DFT results

Ru(0001) with one hcp-bound O atom per four top-layer Ru atoms (2×2 periodicity), C atom (in C7H5O2Ru; bonded to H, 2 C and Ru; one of 5 alike) of reacted RuCpEt(CO)2 (split into C7H5O2Ru (on Ru) and C2H5 (on Ru)), adsorption density 0.99 nm⁻² by RPBE ΔSCF on r2SCAN+rVV10 geometries (remark: not checked against measurements; other products may be lower) => core-level C 1s binding-energy shift (relative to C bonded to H, 2 C and Ru in gaseous RuCpEt(CO)2, after adding the adsorbate-free surface's work function) -0.99 eV
InGaZnO<sub>4</sub> (amorphous, low density, 4.75 g/cm³), O atom (bonded to 1 In and 3 Zn; 3.27 Å from the defect) at interstitial H (charge +1; as a hydroxyl; nearest metals In at 2.5 Å, In at 2.6 Å, In at 2.7 Å, Zn at 2.9 Å and Ga at 3.2 Å) by r²SCAN (remark: such values missed their lab check; a learned potential made the glass) => ¹⁷O C_Q 3.14 MHz, η<sub>Q</sub> 0.23
unsupported (100) nanosheet comprising 8 cationic layers of antipolar Pbca-HfO<sub>2</sub>, indices in the a, b, c = 10.0, 5.2, 5.0 Å setting, adsorbate-free by HSE06 on r2SCAN+rVV10 geometries (remark: not checked against measurements) => E<sub>surf</sub> (mean of both faces) 1.95 J/m2, excess energy over the monoclinic bulk crystal (space group P21/c) 457.7 meV per cation, E<sub>rel</sub> of the parent crystal (reference: bulk monoclinic P21/c) 57.8 meV per cation, magnitude of the vacuum potential step across the slab 0.00 eV
W5Si3 [I4/mcm], off-center Cl on W's site, the 16k W site by r2SCAN + defect scattering theory (remark: not checked against measurements; spin-orbit coupling would change it) => average residual resistivity per at.% over crystal directions, dilute limit 54.0 μΩ cm per at.%, a-axis residual resistivity per atomic percent in the dilute limit 50.9 μΩ cm per at.%, Δρ<sub>0</sub>,c per at.% in the dilute limit 60.3 μΩ cm per at.%
first transition state in the aqueous cleavage of the Si-Si bond of Si(OH)3-SiH3 (a cluster model of silicon) by HF2⁻, no further explicit waters, etchant at 1 mol/L, associative path; at this point: Si-F forms by ωB97M-V/SMD//B3LYP-D4 => Si–Si(leaving group) Wiberg bond index 0.89, IAO partial charge of the central Si 1.54 e, leaving Si atom charge (IAO) 0.30 e, WBI of the forming Si–F bond 0.23
cubic Rh [#225], Ti_Rh at the 60° 1/2⟨110⟩ dislocation, 1/2⟨110⟩(111) slip system, dislocation line along ⟨110⟩, one defect every 8.0 Å along the dislocation by GGA-PBEsol => Ti nearest-neighbour distance at the dislocation core 2.55 Å, Löwdin atomic charge of Ti at the dislocation core 0.42 e, distance of the lowest-energy site from the dislocation core centre 1.3 Å, Voronoi excess volume of its most favourable core site before segregation 4.7 %
process SiFCl(g) + e⁻ → SiF(g) + Cl⁺(g) + 2e⁻ by PBE0-D3(BJ)//ωB97X-D3(BJ) (remark: not checked against measurements) => E<sub>th</sub> (thermochemical, 0 K) 17.57 eV
IrAl [Pm-3m], free-standing 0.42 nm thick (110) film, 2 atomic layers, 300 K, current along [1-10] by RPBE on rescaled r2SCAN geometries (remark: not checked against measurements) => Sharvin conductance per unit width with E<sub>F</sub> shifted by -0.2 eV 7.03 G₀/nm, Sharvin conductance per unit width with E<sub>F</sub> shifted by -0.1 eV 7.48 G₀/nm, Sharvin conductance per unit width with E<sub>F</sub> shifted by +0.1 eV 7.33 G₀/nm, Sharvin conductance per unit width with E<sub>F</sub> shifted by +0.2 eV 6.77 G₀/nm
CsCl-type RuAl(110) / about 10 Å of melt-quenched W2C / CsCl-type RuAl(110) junction, ground state among 3 small samples only, first-named layer at the bottom, close-packed rows parallel across the stack by RPBE (remark: the same calculation in r2SCAN missed its lab check; a learned potential made the glass) => W<sub>sep</sub>,rigid at the weakest cut 3.84 J/m2, relaxed W<sub>sep</sub> at the weakest rigid cut 3.67 J/m2, rigid work of separation (between the lower RuAl and the W2C) 4.80 J/m², rigid work of separation (between the W2C and the upper RuAl) 4.61 J/m²
bare cubic TaN(100), distorted, MoO2Cl2 adsorbed, cell footprint 1.54 nm² by RPBE//r2SCAN+rVV10 (remark: not checked against measurements; its electronic state is in doubt; the ideal slab's distortion is peculiar to this cell) => molecular ΔE<sub>ads</sub> (negative for binding) -4.03 eV
fluorinated monoclinic HfO2(-111), with 18.3 F per nm², reaction Hf(C2H5)2* + F* + C2H6(g) → Hf(C2H5)3* + HF(g) at a top Hf atom (originally bonded to already come out onto the surface, 6.3 Å from its site, and has 6 F), in a rebuilt form of the surface, 1.31 nm² cell by HSE06-D3(BJ)//r2SCAN+rVV10 (remark: not checked against measurements; the surface has many rebuilt forms, and lower ones may exist; the surface is metastable, as it has a lower form) => reaction energy of ligand uptake 2.47 eV
amorphous Ga2O3, O atom (bonded to 3 Ga; 3.40 Å from the defect) at interstitial H (charge +1; as a hydroxyl; nearest metals Ga at 2.3 Å, Ga at 2.4 Å, Ga at 2.5 Å, Ga at 2.7 Å and Ga at 3.1 Å) by LAK on r2SCAN geometries (remark: such values missed their lab check; a learned potential made the glass) => ¹⁷O C_Q 6.82 MHz
the gas-phase insertion BCl3 + SiH2 → BCl2SiH2Cl by ωB97X-D3(BJ) => R_B–Cl (reacting bond in reactant 1) 1.74 Å, Mayer's bond order for the reacting boron-chlorine bond in the first-listed reactant 1.33, Hirshfeld partial charge on the B atom of the first reactant 0.16 e
(110) surface of silicon with every outermost atom terminated by a single hydrogen atom, etch step (*Si)(*SiH)2SiH + HBr(g) → (*Si)(*SiH)2SiBr + H2(g) (HBr replacing H), computational cell spanning 1.25 nm² in the surface plane by HSE06-D3(BJ)//r2SCAN+rVV10 (remark: its k-points omit Γ, so the gap may be too wide) => E<sub>LUMO</sub> of the reacted slab (E<sub>vac</sub> = 0, any gas product removed) -3.20 eV
polar orthorhombic (Pca21) ZrO2 with La on 6.25% of the cation sites and Nb on 6.25% of the cation sites, stress-free, one quasi-random Zr28La2Nb2O64 cell, uniform polarization reversal through the tetragonal structure by DFT-LDA (remark: not checked against measurements) => E<sub>reversed</sub> − E<sub>initial</sub> (dopants fixed in place) -5.7 meV per formula unit, spontaneous polarisation along c, taken as half the switched charge 54.0 μC cm⁻²
α-cristobalite SiO<sub>2</sub> cut along the (101) plane and hydroxylated to 4.9 Q³ Si–OH groups per nm², etch step (*O)SiF3 + HBr(g) → *OH + SiBrF3(g) (HBr breaking the last Si-O back bond; once the site has reacted with 2 HF), computational cell spanning 1.63 nm² in the surface plane by RPBE//r2SCAN+rVV10 (remark: r2SCAN+rVV10 missed its lab check on barriers; a higher saddle may lie on the way; the saddle covers only a later part of the step) => energy barrier measured from the path's initial state 1.23 eV, E<sub>TS</sub> (relative to separated reactants) 1.44 eV, max(E<sub>later</sub> − E<sub>earlier</sub>) over all pairs of states on the reaction pathway, desorption included 1.44 eV